Crystal  Space group  System  Theory  Remark  Result
adsorbate-free Mo (110) facet  -  surface Mo atom (bonded to 10 Mo, and to 2 N and Mo of the adsorbate; 0.2 Å above the adsorbate-free surface's top heavy atom) beside reacted Mo(NtBu)2(NMe2)2 (split into C10H24MoN3 (on Mo) and C2H6N (on Mo)), adsorbed at a surface density of 0.65 × 10¹⁴ per cm²  r2SCAN ΔSCF on r2SCAN+rVV10 geometries  its lab check passed, but had no case like this; other products may be lower  core-level Mo 3d5/2 binding energy (from the Fermi level, calibrated to one measured line) 227.92 eV; core-level Mo 3d5/2 binding-energy shift (relative to the substrate's own line) 0.02 eV; initial-state part of the Mo 3d5/2 shift (relative to the substrate's own line) 0.13 eV; final-state (screening) part of the Mo 3d5/2 shift (relative to the substrate's own line) -0.11 eV
monoclinic HfO2  P21/c  interstitial N, net spin 1 μB at charge 0 and 0 μB at charge -1  r2SCAN meta-GGA  such values missed their lab check  emission width at 0 K (electron capture at charge 0) 0.52 eV
Rh_3 cluster on low-cristobalite SiO2(101) with 4.9 single silanol groups per square nanometre  -  most stable configuration found, no reaction with the surface  GGA-PBEsol  the same calculation in r2SCAN+rVV10 missed its lab check; rests on an intact structure that is metastable against reacting with the surface  energy per atom relative to the bulk metal 3.54 eV; binding energy per atom against free atoms (positive if bound) 3.13 eV
the aqueous cleavage of the Si-O bond of Si(OSiH3)(OH)F-OSiH3 (a cluster model of SiO2) by water (helped by H3PO4)  -  3 further explicit waters, etchant at 1 mol/L, associative path  LC-ωPBE-D3(BJ)/SMD//B3LYP-D4  this method missed its lab check; in ωB97M-V/SMD it lies below a neighboring minimum, so is no barrier from that side  Gibbs energy of the third transition state relative to the separated reactants (H transfer, 25 °C) 49.8 kJ/mol; Gibbs energy of the fourth transition state relative to the separated reactants (Si-O breaks, 25 °C) 56.3 kJ/mol
amorphous InGaZnO4 (cooled at 3 K/ps)  -  Ga atom (bonded to 4 O; 3.81 Å from the defect) at an O vacancy (charge 0; the missing O was bonded to 2 In and 1 Ga; nearest metals Ga at 1.5 Å, In at 1.8 Å, In at 2.4 Å, Zn at 3.2 Å and Zn at 3.2 Å)  HSE06 on r2SCAN geometries  such values missed their lab check; a learned potential made the glass  quadrupole coupling C_Q of ⁷¹Ga 23.7 MHz
wurtzite gallium mononitride  -  phosphorus-for-nitrogen substitution neighboring a nitrogen interstitial, ground-state configuration in each charge state  HSE06 hybrid DFT  not checked against measurements  transition level above valence band (+1/0) 1.88 eV; pressure coefficient of the transition level's height above the valence band (+1/0) 22 meV/GPa; pressure coefficient of the transition level's depth below the conduction band (+1/0) 16 meV/GPa
Al/V co-doped tetragonal ZrO2 (P42/nmc) with 6.25% Al and 6.25% V on the cation sites  -  no applied stress, one SQS realization with cell contents Zr28Al2V2O64  GGA-PBEsol  not checked against measurements; the tetragonal cell is distorted, and is tetragonal only on average  mean optical permittivity 5.51
sinoite (disilicon dinitride oxide)  -  hydrogen-for-oxygen substitution  DD-RSH-CAM  the carriers may be the host's own; a charge may not be stable; the host's gap may be too wide; this method missed its lab check  transition level above valence band (+1/0) 4.87 eV; transition level below conduction band (+1/0) 3.24 eV; transition level above valence band (0/-1) 4.94 eV; transition level below conduction band (0/-1) 3.17 eV
the reaction SiHCH2CHCH2* → SiCH2CHCH2* + H* on Si-terminated MnP-type RhSi(011) (axes b < a < c)  -  -  rev-vdW-DF2  this method missed its lab check; the saddle has no imaginary mode on a rigid slab  activation barrier from the adsorbed reactant 0.46 eV
amorphous In-Ga-Zn oxide (In:Ga:Zn = 1:2:1)  -  O atom (bonded to 1 In and 2 Ga; 3.96 Å from the defect) at interstitial H (charge -1; as a hydroxyl; nearest metals In at 2.5 Å, In at 2.6 Å, In at 2.6 Å, Ga at 2.9 Å and In at 3.0 Å)  r2SCAN meta-GGA  such values missed their lab check; a learned potential made the glass; it may ionize in a larger cell; metals trap two of the electrons, and in HSE06 such forms are almost never as stable as charge +1; includes a lasting rearrangement of the glass  quadrupole coupling C_Q of ¹⁷O 4.50 MHz; field-gradient asymmetry η 0.40
one zinc atom incorporated on the nickel sublattice of NiSi2 at 0.7 Å below the silicon-terminated (111) face  -  zinc relaxes away from the ideal site  r2SCAN+rVV10 on rescaled rev-vdW-DF2 geometries  the same calculation in rev-vdW-DF2 missed its lab check on pure metals  substitution energy (Zn taken from solid Zn, Ni returned to ferromagnetic solid Ni) 2.15 eV; segregation energy (from the like site 3.8 Å deep, negative if this site is favored) -1.22 eV
Si(100)-(2×1), with one Br on each dimer atom  -  etch step (*Si)2SiBr2 → the surface without it + SiBr2(g) (SiBr2 leaving; once the site has reacted with 1 Br2), 1.18 nm² cell  r2SCAN+rVV10  this method missed its lab check on desorption; includes the strain of a crowded layer; one ligand starts as a bridge to another atom  reaction energy (to the separated products) 0.78 eV
asymmetric Σ3 [1-10] tilt grain boundary with (771)/(113) boundary planes in fcc Au  -  -  PBEsol + Landauer transport  the same calculation in r2SCAN missed its lab check  specific resistance 0.133 fΩ m²; mean electron reflection probability (incident from the (771) grain) 11.6 %; mean electron reflection probability (incident from the (113) grain) 9.52 %; Landauer conductance per area 0.7932 ×10¹⁵ S/m²
*N2O → *NO + *N over Ir(111)  -  -  harmonic transition-state theory on optB88-vdW//rev-vdW-DF2  the same calculation in rev-vdW-DF2 missed its lab check on barriers  log10 of the forward rate constant in s⁻¹ (200 °C) 9.2; log10 of the forward rate constant in s⁻¹ (300 °C) 9.9; log10 of the forward rate constant in s⁻¹ (400 °C) 10.4; log10 of the backward rate constant in s⁻¹ (300 °C, per site at unit coverages) -0.6; log10 of the reaction probability per collision from the gas (300 °C) -1.3
tetragonal barium metatitanate  P4mm  copper-for-titanium substitution  HSE06 hybrid DFT  the perfect host is probably unstable at 0 K; less sure for a partly filled d or f shell; the host's gap is unsure; this method missed its lab check  transition level above valence band (-1/-2) 0.51 eV; transition level below conduction band (-1/-2) 2.86 eV; transition level above valence band (-2/-3) 2.72 eV; transition level below conduction band (-2/-3) 0.64 eV
neutral V atom interacting with a neutral Au atom in vacuum  -  lowest-energy state found, classical scattering from the repulsive branch, as a function of c.m. collision energy  scalar-relativistic LDA  not checked against measurements  momentum-transfer cross section (at 100 eV) 4.27 Å²; momentum-transfer cross section (at 300 eV) 2.75 Å²; momentum-transfer cross section (at 1000 eV) 1.57 Å²; momentum-transfer cross section (at 3000 eV) 0.854 Å²